DFT results

scandium copper gallium oxide ScCu2GaO4 (P-3m1) by PBEsol → calculated band gap 1.05 eV
copper molybdenum sulfide Cu2MoS4, 2D form by HSEsol → calculated band gap 2.16 eV
vanadium tantalum carbide VTaC2 (R-3m) by TPSS → calculated band gap 0.00 eV
MgCdIn4Te8 (F-43m) by r2SCAN → calculated band gap 0.46 eV
Mg3As2O8 (P21/c) by PBE0 → calculated band gap 6.28 eV
Zr2Ti2Si3Ge (Pm), +1.5% shear strain between [100] and [001] by optB88-vdW → calculated band gap 0.00 eV
In2SeS (Pm) by HSE06 → calculated band gap 1.49 eV
ZrSi2O6 (C2) by HSE06 → calculated band gap 6.98 eV